Computed values

In3B2P3As2 in Imm2
functional: r²SCAN
calculated band gap: 0.2 eV